Computed values

According to r2SCAN ΔSCF, Be on C's site next to Sn on C's site in C [Fd-3m] (charge 0, atom: Sn with 6 C at 1.96 to 2.30 Å and 1 Be at 2.06 Å, part of the defect) (remark: such values missed their lab check, which had only other elements; one k-point can split like atoms by about 0.3 eV) has a Sn 3d core-level binding energy shift relative to substitutional Sn on the C site in charge state 0 of 0.27 eV, an initial-state Sn 3d binding-energy shift with respect to the Sn_C defect with charge 0 of 0.17 eV and a Sn 3d XPS shift due to final-state effects (referenced to tin substituting for carbon in the 0 charge state) of 0.10 eV.